When a Zn atom (bonded to 5 O; 3.49 Å from the defect) at an O vacancy (charge 0; the missing O was bonded to 3 In and 1 Zn; nearest metals In at 1.9 Å, Zn at 1.9 Å, In at 2.1 Å, In at 3.2 Å and Zn at 3.5 Å) in amorphous oxide with a metal composition of In:Ga:Zn = 3:2:1 is calculated with HSE06 on r2SCAN geometries (remark: such values missed their lab check; a learned potential made the glass; it may ionize in a larger cell), the ⁶⁷Zn C_Q is 15.6 MHz.
We ran rev-vdW-DF2 on an ordered monolayer of the carboxylic acid C12H24O2 (R-COOH → RCOO* + ½ H2, R = undecyl) on bare Rh(111) (5.36 molecules per nm², 1 per cell) (remark: this kind of calculation missed its lab check; such changes were mostly too negative) and found that its work function shift relative to the uncoated surface is -1.76 eV.
When N vacancy close to the GaN(1$\bar{1}$00)/SiO$_2$ interface (depth in GaN = 0.5 Å relative to interface 1, first-shell neighbours 3×Ga, 1×Si) is calculated with HSE06 (remark: one site in one model), the net spin magnetic moment in charge state -1 is 0.00 Bohr magnetons and the d(Ga–Ga), shortest across the vacancy in the -1 charge state is 2.51 Å.
When one impact of a neutral 15 eV He atom on adsorbate-free W(100) (perpendicular impact on a slab at 0 K, lateral offsets of 1.86 and 1.91 Å from two uppermost W atoms, depth positive below the highest host atom and negative above) is calculated with r2SCAN molecular dynamics (remark: one trajectory, not a mean), the projectile kinetic energy at 16.6 fs is 5.52 eV, the projectile kinetic energy at 20.2 fs is 6.90 eV, the projectile kinetic energy at 23 fs is 0.89 eV, the projectile kinetic energy at 51.5 fs is 1.76 eV, the projectile kinetic energy at 115.7 fs is 0.88 eV and the projectile kinetic energy at 178.3 fs is 0.58 eV.
When gaseous SiMeF (name: fluoro(methyl)silicon) is calculated with binary-encounter-Bethe (BEB) theory on G0W0 levels//ωB97X-D3(BJ) (remark: not checked against measurements), the Maxwellian electron-impact ionization rate coefficient at T$_e$ = 2 eV is 2.5e-16 m³/s, the Maxwellian electron-impact ionization rate coefficient at T$_e$ = 3 eV is 1.8e-15 m³/s, the Maxwellian electron-impact ionization rate coefficient at T$_e$ = 5 eV is 1e-14 m³/s and the Maxwellian electron-impact ionization rate coefficient at T$_e$ = 10 eV is 5.2e-14 m³/s.
When the metal atom (of those within 4 Å) whose 1s level changes most at interstitial H (charge +1) in amorphous oxide with a metal composition of In:Ga:Zn = 2:3:1 is calculated with LAK ΔSCF on r2SCAN geometries (remark: not checked against measurements; a learned potential made the glass; without the cell's charged background, about 0.2 eV higher per unit of positive charge; some sites aren't minima in HSE06; some sites include a lasting rearrangement of the glass), the mean In 3d core-level binding-energy shift over 12 In sites (relative to the In mean in the defect-free film) is 0.16 eV, the lowest shift in In 3d core-electron binding energy (ΔCEBE) among 12 indium sites, measured from the indium mean in the defect-free film is -0.21 eV, the highest In 3d core-level shift among 12 In sites, relative to the mean In 3d binding energy of the defect-free film is 0.70 eV, the mean In 3d binding energy of the 3 sites bound to 5 O minus that of all In atoms in the defect-free film is 0.34 eV and the mean In 3d binding energy of the 8 sites bound to 6 O minus that of all In atoms in the defect-free film is 0.10 eV.
When Re at the coincidence interface of Cu(111) with bcc Ta(110) (one solute atom per 0.78 nm², matched at 14:10 surface cells, rotated by 10.2°, Ta strained by 3.1% and -2.7%) is calculated with PBEsol (remark: the same calculation in r2SCAN missed its lab check; an idealized interface, with no sites tried inside the Ta; the conductor would break within itself first), the ΔW$_{sep}$ per solute atom (Rice-Wang), solute on the Cu fracture surface, negative for embrittlement is 1.41 eV.
We ran r2SCAN+rVV10 on a short-circuited capacitor of tetragonal P4mm KNbO$_3$(001) with TiN(001) electrodes (16 cation planes thick, ending in NbO2 below and KO above, rock-salt TiN strained to fit the film, started as one domain, polarized toward the top interface, polarity named as it started, planes counted from the interface that the polarization points away from) (remark: not checked against measurements; the electrode is strained by up to 6.0%; the film split into two opposed domains, so its polarization and field are only means) and found that its DOS(E$_F$) of cation plane 7 is 0.80 per eV per cation, its DOS(E$_F$) of cation plane 8 is 0.012 per eV per cation, its DOS(E$_F$) of cation plane 9 is 1.0 per eV per cation, its DOS(E$_F$) of cation plane 10 is 0.012 per eV per cation, its DOS(E$_F$) of cation plane 11 is 0.76 per eV per cation and its DOS(E$_F$) of cation plane 12 is 0.0084 per eV per cation.
When a shorted capacitor of polar (Pca21) ZrO2 (001) between Ti-ended TiN(111) electrodes (8 cation planes thick, rock-salt TiN strained to fit the film, abrupt single-domain model, polarization counted from cubic fluorite, with 1/2 O added and 1/2 H added for each outermost cation at its top interface, polarized away from the top interface) is calculated with RPBE on r2SCAN+rVV10 geometries (remark: not checked against measurements; a band edge is near the Fermi level in r2SCAN+rVV10, so carriers may spill into the film), the E$_z$ in the film (+z along the out-of-plane polarization) is -3.0 MV/cm.
We ran HSE06 ΔSCF on a Si atom (bonded to 4 N at 1.65 to 1.80 Å; 2.8 Å from the defect's centre; 3.4 Å into the amorphous Si3N4 from the interface) at interstitial O (charge -2; 3.2 Å into the amorphous Si3N4 from the interface) in a stack of SiO$_2$ on the Si$_3$N$_4$ substrate (remark: atoms' shifts narrowly missed their lab check; one small model of the interface; not converged with the cell's size; the frozen core made Si's shifts 12% too large in test molecules) and found that its defect-induced shift in the Si 2p binding energy of the same atom is -1.74 eV.
When an O atom (bonded to 4 Zn; 3.27 Å from the defect) at interstitial H (charge +1; as a hydroxyl; nearest metals Zn at 2.5 Å, Ga at 2.5 Å, Zn at 2.5 Å, Zn at 2.6 Å and Zn at 2.7 Å) in Ga-Zn-O in the amorphous phase (Ga:Zn at. ratio 1:5) is calculated with LAK on r2SCAN geometries (remark: such values missed their lab check; a learned potential made the glass), the electric quadrupole coupling constant C_Q of the O-17 nucleus is 1.48 MHz.
When V_O with 2 added H near the a-HfO$_2$/a-Al$_2$O$_3$ interface (a-Al$_2$O$_3$ side of interface 1, d = 0.1 Å) is calculated with r2SCAN (remark: one site in one model; a metastable level in HSE06; the passivant doesn't stay bonded at the defect; includes a wider rearrangement of the stack; the same calculation in HSE06 missed its lab check), the (+4/+3) charge transition level above the VBM of amorphous HfO$_2$ is 4.10 eV and the (+3/+2) charge transition level above the VBM of amorphous HfO$_2$ is 0.56 eV.
When a Si–Cl defect pair (Si$_{\mathrm{C}}$–Cl$_{\mathrm{C}}$) in 4H-silicon carbide (P6$_3$mc) (4H polytype, charge +1, on the C site with 4 Si at 1.88 to 1.90 Å and the C site with 4 Si at 1.89 Å, atom: C with 4 Si at 1.82 to 1.91 Å, 3.1 Å from the defect) is calculated with r2SCAN ΔSCF (remark: such values missed their lab check), the C 1s core-level shift relative to the same site in the perfect crystal is 0.75 eV, the C 1s core-level binding energy shift relative to the average over C sites in the perfect crystal is 0.73 eV, the initial-state component of the carbon 1s XPS chemical shift, referenced to the same crystallographic site in the defect-free host is 0.80 eV and the core-hole screening component of the carbon 1s XPS chemical shift vs. the same crystallographic site in the defect-free crystal is -0.05 eV.
When the reaction O-InEt2* + H2O → O-InEt(OH)* + C2H6 (co-reactant's ligand exchange; following O-H* + InEt3 → O-InEt2* + C2H6; the grafted In is bonded to one O and one OH of the surface) on low-cristobalite SiO$_2$(101) carrying 4.9 single (Q³) SiOH groups per 100 Å² (1.63 nm² surface cell) is calculated with transition-state theory on HSE06-D3(BJ)//r2SCAN+rVV10 with a CCSD(T) cluster correction (remark: r2SCAN+rVV10 missed its lab check on barriers), the decadic logarithm of the rate of passage over the barrier (s⁻¹ per empty site) starting from gas at 1 Torr and 100 °C is -5.0, the decadic logarithm of the rate of passage over the barrier (s⁻¹ per empty site) starting from gas at 1 Torr and 200 °C is -3.5, the decadic logarithm of the rate of passage over the barrier (s⁻¹ per empty site) starting from gas at 1 Torr and 300 °C is -2.5, the decadic logarithm of the rate of passage over the barrier (s⁻¹ per empty site) starting from gas at 1 Torr and 400 °C is -1.8, the log10 k for the surface reaction of the adsorbed reactant (k in s⁻¹, 100 °C) is -4.0 and the log10 k for the surface reaction of the adsorbed reactant (k in s⁻¹, 200 °C) is -0.6.
When the aqueous conversion of [Zn(C6H15NO3)(H2O)2]²⁺ (distorted octahedral, singlet, ligand bound by 3 alcohol OH and 1 amine N, protonated at coordinated alcohol O ×3) to [Zn(C6H15NO3)(H2O)]²⁺ (trigonal bipyramidal, singlet, ligand bound by 3 alcohol OH and 1 amine N, protonated at coordinated alcohol O ×3) (balanced by liquid water; ligand, in any protonation state: triethanolamine) is calculated with r2SCAN-D4/SMD//B3LYP-D4 with no outer waters (remark: not checked against measurements), the standard Gibbs free energy change at 25 °C is 7.4 kJ mol⁻¹.
When layered hexagonal AlN, held flat, with Si substituted on 6.25% of cation sites and 2.08% of cation sites left vacant for charge compensation (-2% biaxial strain relative to the wurtzite phase's (0001) plane, one Al$_{44}$Si$_3$N$_{48}$ SQS cell) is calculated with PBEsol (remark: not checked against measurements), the cell parameter a is 3.042 Å and the c-axis lattice parameter is 4.561 Å.